First-principles data

Crystal, System, Functional, Remark, Interatomic Cl-Hf distance in the activated complex (bond made by the reaction) [angstrom], Interatomic Sn-F distance in the activated complex (bond made by the reaction) [angstrom], "r(Sn-Cl) at the TS, bond broken [angstrom]", "r(F-Hf) at the TS, bond broken [angstrom]", ν_imag of the transition state (lower bound) [1/cm]
glassy HfF4, "ligand transfer F* + SnCl4 → Cl* + SnFCl3, which hands Cl to a top Hf atom (originally bonded to 6 F), 1.39 nm^2 surface supercell", r2SCAN+rVV10, one site of one small amorphous model, 2.41, 2.02, 3.11, 2.17, 17